First-principles data

According to r2SCAN on HSE06 geometries, the Be_Ga-Ti_Ga associate in beta-Ga2O3 (charge +1, spin 1/2, on the Ga site with 4 O at a mean 1.84 Å and the Ga site with 6 O at a mean 2.00 Å, about Cs symmetry, nucleus: Be with 4 O at 1.59 to 1.92 Å, part of the defect, 1.92 Å from the atom with the most spin) has an isotropic ⁹Be hyperfine coupling a of 3.02 MHz, an axial ⁹Be hyperfine coupling b (A∥ = a + 2b) of -0.95 MHz, a quadrupole coupling eQVzz/h of ⁹Be of 1.07 MHz and a net spin on the atom (in its Voronoi cell) of -0.009 electrons.